DFT results

BaCaZn2Ga2 (P-3m1), Cd substituting for Ga, 1 in 8 by DFT-PBEsol -> substitution energy E_sub 0.44 eV
trigonal FeBaTeO6(11-20) (P312, No. 149), 10.2-Å-thick slab by r2SCAN+rVV10 -> magnetic moment 0.44 μ_B/atom
CsNa2H3 (Immm) by mBEEF -> CBM effective mass 0.57 mₑ
triclinic Sc2Te3 (scandium(III) telluride) (P-1, No. 2), Sb on the Te site (4-fold site), substitution level 1/18 by DFT-PBEsol -> cell parameter a 4.037 Å, b 7.118 Å, cell length c 10.19 Å, average bond length at the dopant site (4 nearest neighbors) 2.876 Å, lattice volume change on a per-atom basis -0.456 %
IrCoPbO6 (P312) by DFT (r2SCAN) -> electronic DOS in a window of about ±0.4 eV centered on the Fermi energy 0.592 states/eV per atom
AlB2-type ytterbium diboride, O on the B site, substitution level 1/36 by hybrid DFT (HSE06) (remark: doubtful: it includes the strain energy of another functional's geometry) -> substitution energy E_sub -3.31 eV
monoclinic Ni2Pd2Fe7Mn5 (Pm, No. 6), neutral antisite Mn on the Pd sublattice (next to 10 Fe and 2 Mn), 32-atom simulation cell by DFT-PBEsol (remark: doubtful) -> electronic DOS in a window of about ±0.4 eV centered on the Fermi energy 1.270 states/eV per atom, spin polarization ratio near the Fermi energy -1.36 %, total spin moment ms of the cell 27.27 Bohr magnetons, maximum site-projected spin moment 2.621 Bohr magnetons
orthorhombic AgAuK2O4(010) (Amm2, No. 38), 4.3-Å-thick slab by DFT (LDA) -> VBM depth below vacuum 3.74 eV
orthorhombic Ga4Au3Sr2Sb (C222, No. 21), Li on the Ga site (site 2 of 3), substitution level 1/12 by DFT-PBEsol -> cell length c 10.94 Å, average bond length at the dopant site (4 nearest neighbors) 2.655 Å, lattice volume change on a per-atom basis 0.280 %
trigonal Fe2ZrSr3O9 (P-3m1, No. 164), neutral Sr vacancy (site 1 of 2), 45-atom simulation cell by DFT (r2SCAN) -> mean outward relaxation of the nearest neighbours around the defect 0.091 Å, maximum displacement of a host atom from its unrelaxed position 0.103 Å
NiRe2O8 (P-3m1), neutral O vacancy (1-fold site), 33-atom cell, from the pure elements by hybrid DFT (HSE06) (remark: doubtful: it includes the strain energy of another functional's geometry) -> formation enthalpy 3.39 eV
tetragonal SrRbCl2Br(101) (P4/mbm, No. 127), 7.0-Å-thick slab by DFT (r2SCAN) (remark: doubtful: the cells may differ in a second way, such as a distortion that only some of them made, so their differences needn't come from the stated change) -> surface energy per unit area 0.22 J/m^2